Simulation summary

1. Hf2TiO6(311) surface (space group No. 60): r²SCAN VBM depth below vacuum 7.04 eV
2. BaCaGaF7(001) surface (space group No. 13): r²SCAN VBM depth below vacuum 7.82 eV
3. MgZn3Se4 (space group I-42m), (102) surface: r²SCAN VBM depth below vacuum 6.11 eV
4. KCuSc2Se4(130) surface (space group No. 63): r²SCAN+rVV10 VBM depth below vacuum 4.67 eV
5. Y6RuO12(0001) surface (space group No. 148): r²SCAN VBM depth below vacuum 5.67 eV
6. CuIn3Sb2Te2(001) surface (space group No. 115): r²SCAN VBM depth below vacuum 5.42 eV
7. ilmenite-type MnSnO3 (space group R-3), (0001) surface: r²SCAN+U+rVV10 VBM depth below vacuum 4.99 eV
8. NaCa3RuO6(11-20) surface (space group No. 167): r²SCAN VBM depth below vacuum 3.88 eV
9. BaTi5O11(011) surface (space group No. 14): r²SCAN+rVV10 VBM depth below vacuum 7.38 eV
10. NaNdO2(001) surface (space group No. 141): r²SCAN (remark: 4f levels left out) VBM depth below vacuum 3.75 eV
11. MgAl2GeN4(010) surface (space group No. 31): r²SCAN VBM depth below vacuum 4.91 eV
12. MgGaGeN3(010) surface (space group No. 9): r²SCAN VBM depth below vacuum 5.56 eV
13. HgGaSbTe (space group R3m), (11-20) surface: r²SCAN VBM depth below vacuum 4.91 eV
14. Sr2CuO2Br(10-14) surface (space group No. 166): r²SCAN+rVV10 VBM depth below vacuum 3.85 eV
15. Sr3PbNiO6(01-12) surface (space group No. 167): r²SCAN VBM depth below vacuum 4.28 eV
16. Ba2ZnTeO6(111) surface (space group No. 225): GGA-PBEsol VBM depth below vacuum 4.77 eV
17. Sr2CaO3(10-12) surface (space group No. 164): r²SCAN VBM depth below vacuum 3.85 eV
18. MgHg2Se3(010) surface (space group No. 44): r²SCAN+rVV10 VBM depth below vacuum 6.05 eV
19. Li2SrI4(110) surface (space group No. 65): r²SCAN+rVV10 VBM depth below vacuum 6.17 eV
20. TiSn4O10 (space group P-1), (112) surface: r²SCAN VBM depth below vacuum 7.61 eV
21. Ra2CuScO4(110) surface (space group No. 123): r²SCAN VBM depth below vacuum 4.39 eV
22. RbNbSBr4(110) surface (space group No. 85): r²SCAN VBM depth below vacuum 6.93 eV
23. Sr5Bi2Te2S6(0001) surface (space group No. 164): r²SCAN+rVV10 VBM depth below vacuum 5.90 eV
24. CaLaAlO4(110) surface (space group No. 107): r²SCAN VBM depth below vacuum 5.72 eV
25. KNa2CuO2(110) surface (space group No. 107): r²SCAN VBM depth below vacuum 1.88 eV
26. t-HfO2(102) surface: r²SCAN VBM depth below vacuum 7.21 eV
27. SrV2O5 (space group Pmmn), (101) surface: r²SCAN VBM depth below vacuum 3.94 eV
28. Cs2SiP2(010) surface (space group No. 72): r²SCAN VBM depth below vacuum 1.89 eV
29. Cs2RuO4(001) surface (space group No. 62): r²SCAN VBM depth below vacuum 3.30 eV
30. Nd2Be2GeO7 (space group P-421m), (201) surface: r²SCAN (remark: 4f levels left out) VBM depth below vacuum 6.05 eV
31. BaAg2Te2(210) surface (space group No. 62): r²SCAN VBM depth below vacuum 4.74 eV
32. IrSbTe(100) surface (space group No. 198): r²SCAN VBM depth below vacuum 4.98 eV